Computed values

Ni2AsO5 in I4_1/amd, tetragonal by PBE+U → cell volume per atom 11.9 Å³/atom